CaLaAsSe (R3m, No. 160), neutral La antisite on the Ca site, 28-site supercell, all Δμ = 0 relative to the elemental phases by SevenNet-0 (machine-learned potential) → formation energy -0.55 eV
Hg2Zn3Se4Te (Imm2) by Stillinger-Weber (force field) → bulk modulus 61 GPa
TaRuCoGa (F-43m, No. 216) by DFT-r2SCAN → formation energy -0.43 eV/atom
Ag3PS4 (Pmn2_1, No. 31), Ag-site Cr (site 1 of 2), on 1 of 12 sublattice sites by DFT-r2SCAN → net spin moment of the cell 5 μB, largest spin moment on one atom 3.891 μB